Relaxed structures from a DFT study of Tc on Ti's site in SrTiO3 (I4/mcm)

They can include metastable forms and reference structures, such as a clean host or a free molecule. Learned potentials proposed many of the starting structures, and made any amorphous part.

A periodic cell (O78Sr26TcTi25, charge +1, net moment 2 μB), relaxed in HSE06:
130
Lattice="11.0356 -5.5178 0 8.2767 8.2767 3.913 -2.7588 2.759 11.7386" pbc="T T T"
O 8.352 -2.837 1.897
O 5.58 0.069 1.897
O 11.098 0.064 1.898
O 2.817 2.703 1.896
Sr 11.045 -2.737 1.973
Sr 2.781 0.002 1.978
Sr 8.272 0.01 1.966
Sr 5.517 2.761 1.97
O 6.931 -1.426 3.81
O 12.438 -1.413 3.822
O 4.167 -1.332 3.81
O 9.68 -1.331 3.816
O 6.9 4.09 3.819
O 12.41 4.119 3.82
O 4.155 4.189 3.808
O 9.663 4.202 3.805
O 15.188 4.197 3.808
O 9.768 -4.097 3.892
Ti 8.256 -2.769 3.891
Ti 5.5 -0.001 3.934
Ti 11.017 -0.008 3.942
O 1.483 1.348 3.902
O 7.006 1.34 3.908
O 4.246 1.419 3.906
O 9.757 1.429 3.899
O 12.51 1.36 3.91
O 15.254 1.431 3.897
Ti 8.266 2.746 3.939
Ti 13.816 2.716 3.943
Ti 2.745 2.761 3.939
Ti 5.526 5.494 3.942
Ti 11.072 5.451 3.935
O 6.972 6.832 3.927
O 9.726 6.983 3.893
O 8.345 -2.692 5.831
O 5.585 -0.07 5.815
O 11.085 -0.059 5.812
O 2.826 2.823 5.811
O 8.341 2.828 5.807
O 13.86 2.84 5.805
O 5.548 5.45 5.813
O 11.068 5.484 5.798
O 8.338 8.354 5.767
Sr 11.041 -2.756 5.873
Sr 2.76 0.004 5.882
Sr 8.275 0.005 5.867
Sr 13.799 -0.013 5.881
Sr 11.038 2.742 5.886
Sr 16.555 2.744 5.876
Sr 5.516 2.756 5.881
Sr 8.282 5.502 5.882
Sr 13.79 5.515 5.879
O 4.169 1.336 7.736
O 9.682 1.344 7.732
O 15.198 1.348 7.732
O 1.401 1.429 7.72
O 6.928 1.421 7.727
O 12.443 1.428 7.715
O 6.924 6.945 7.711
O 9.676 6.877 7.712
Ti 8.258 -2.761 7.766
O 9.76 -1.415 7.838
O 7.013 -1.346 7.839
Ti 5.494 -0.004 7.841
Ti 8.253 2.758 7.849
Ti 13.77 2.751 7.849
O 4.24 4.105 7.83
O 9.757 4.114 7.814
O 15.284 4.11 7.825
O 1.484 4.178 7.818
O 6.997 4.179 7.809
O 12.512 4.188 7.801
Ti 5.499 5.517 7.848
Ti 11.014 -0.001 7.854
Ti 2.738 2.759 7.85
Ti 11.013 5.516 7.853
Ti 8.264 8.271 7.883
O 5.591 0.06 9.736
O 11.106 0.076 9.722
O 2.813 2.689 9.726
O 8.331 2.705 9.722
O 13.84 2.708 9.718
O 5.588 5.589 9.721
O 11.09 5.597 9.718
O 8.321 8.219 9.721
O 8.321 -2.835 9.765
Sr 2.755 -0.006 9.779
Sr 8.279 0.023 9.763
Sr 0.02 2.764 9.767
Sr 5.511 2.77 9.781
Sr 11.029 2.768 9.788
Sr 2.76 5.523 9.785
Sr 8.267 5.507 9.796
Sr 13.777 5.514 9.774
Sr 5.508 8.266 9.783
O 6.927 -1.462 11.628
O 9.673 -1.301 11.63
O 1.4 4.099 11.641
O 6.915 4.094 11.647
O 12.431 4.102 11.643
O 4.159 4.185 11.63
O 9.671 4.199 11.637
O 15.194 4.188 11.638
Ti 5.469 0.027 11.738
O 7.014 1.33 11.733
O 12.518 1.339 11.73
O 1.477 1.353 11.733
O 4.254 1.419 11.738
O 9.774 1.441 11.727
Tc -2.729 2.761 11.713
O 4.24 6.943 11.72
O 7.004 6.866 11.739
O 12.525 6.864 11.733
O 9.759 6.954 11.732
O 6.914 9.624 11.659
Ti 11.03 0.034 11.763
Ti 2.718 2.774 11.76
Ti 8.251 2.754 11.764
Ti 13.777 2.765 11.765
Ti 5.491 5.513 11.761
Ti 11.006 5.514 11.766
Ti 8.255 8.272 11.781
O 13.848 2.825 13.629
O 5.564 5.463 13.634
O 11.081 5.472 13.636
O 8.326 8.367 13.644
Sr 11.037 2.759 13.711
Sr 8.274 5.497 13.702
Sr 13.785 5.51 13.68
Sr 5.515 8.254 13.689

A periodic cell (O78Sr26TcTi25, charge -1, net moment 2 μB), relaxed in HSE06:
130
Lattice="11.0356 -5.5178 0 8.2767 8.2767 3.913 -2.7588 2.759 11.7386" pbc="T T T"
O 8.329 -2.812 1.904
Sr 8.269 0 1.95
O 5.567 0.065 1.906
O 11.099 0.064 1.898
O 2.828 2.714 1.925
Sr 5.517 2.764 1.948
Sr 11.041 -2.755 1.95
Sr 2.779 0.011 1.956
O 6.879 -1.456 3.82
O 12.392 -1.457 3.823
O 4.126 -1.3 3.82
O 9.641 -1.297 3.812
O 6.865 4.041 3.829
O 12.386 4.059 3.825
O 9.631 4.219 3.829
O 15.139 4.231 3.813
O 9.782 -4.059 3.933
Ti 8.257 -2.763 3.929
Ti 5.501 0.002 3.926
Ti 11.016 0.001 3.928
O 1.514 1.31 3.936
O 7.038 1.3 3.907
O 12.546 1.313 3.901
O 4.271 1.447 3.913
O 9.791 1.453 3.904
O 15.291 1.452 3.909
Ti 13.783 2.747 3.924
Ti 2.77 2.792 3.903
Ti 8.258 2.755 3.918
O 4.104 4.204 3.85
Ti 11.033 5.504 3.899
Ti 5.553 5.552 3.918
O 6.969 6.763 3.921
O 9.803 6.961 3.926
O 8.322 -2.688 5.808
O 5.574 -0.057 5.814
O 11.097 -0.055 5.806
O 2.809 2.822 5.836
O 8.335 2.823 5.814
O 13.857 2.825 5.807
O 5.556 5.443 5.848
O 11.094 5.456 5.827
Sr 11.053 -2.765 5.854
Sr 2.751 0.012 5.856
Sr 8.271 0.001 5.868
Sr 13.81 0 5.857
Sr 5.51 2.773 5.864
Sr 11.031 2.762 5.863
Sr 16.568 2.759 5.862
Sr 8.287 5.523 5.865
Sr 13.794 5.517 5.865
O 8.31 8.33 5.91
O 4.123 1.303 7.733
O 9.646 1.305 7.728
O 15.158 1.302 7.739
O 6.889 1.459 7.731
O 12.405 1.463 7.716
Ti 8.263 -2.757 7.836
O 9.799 -1.443 7.802
O 7.029 -1.298 7.813
Ti 5.497 -0.005 7.839
Ti 11.018 -0.003 7.836
O 1.363 1.464 7.761
Ti 2.759 2.777 7.821
Ti 8.255 2.761 7.837
Ti 13.771 2.759 7.839
O 4.268 4.058 7.845
O 9.796 4.068 7.821
O 15.313 4.065 7.811
O 1.514 4.217 7.826
O 7.036 4.207 7.824
O 12.557 4.211 7.821
Ti 5.517 5.541 7.819
Ti 11.017 5.517 7.826
O 9.646 6.815 7.759
O 6.867 6.957 7.785
Ti 8.284 8.307 7.773
O 8.323 -2.815 9.68
O 5.572 0.077 9.723
O 11.094 0.073 9.718
O 2.811 2.702 9.741
O 8.338 2.696 9.725
O 13.847 2.694 9.718
O 5.563 5.565 9.75
O 11.106 5.578 9.732
Sr 2.751 0.008 9.769
Sr 8.272 0.008 9.772
Sr 0.028 2.751 9.756
Sr 5.512 2.768 9.781
Sr 11.034 2.765 9.781
Sr 2.771 5.514 9.777
Sr 8.268 5.537 9.767
Sr 13.79 5.52 9.781
O 8.339 8.218 9.769
Sr 5.53 8.277 9.765
O 6.835 -1.431 11.648
O 1.365 4.064 11.649
O 12.402 4.062 11.649
O 9.641 4.232 11.639
O 15.147 4.208 11.633
O 6.881 9.584 11.647
O 9.665 -1.246 11.669
Ti 11.025 0.004 11.736
O 1.518 1.307 11.741
O 7.039 1.317 11.731
O 12.56 1.307 11.721
O 4.275 1.464 11.737
O 9.804 1.477 11.733
Ti 2.751 2.749 11.744
Tc -2.725 2.764 11.707
Ti 13.782 2.762 11.749
O 6.888 4.067 11.653
O 4.124 4.22 11.665
Ti 5.502 5.52 11.736
Ti 11.01 5.519 11.743
O 7.033 6.829 11.747
O 12.559 6.828 11.736
O 4.28 6.975 11.735
O 9.801 6.975 11.743
Ti 8.264 8.283 11.701
Ti 5.507 -0.018 11.751
Ti 8.262 2.753 11.754
O 13.828 2.799 13.638
O 5.574 5.466 13.649
O 11.097 5.459 13.639
Sr 11.049 2.759 13.697
Sr 8.272 5.522 13.683
Sr 13.789 5.517 13.686
Sr 5.531 8.268 13.674
O 8.328 8.341 13.659
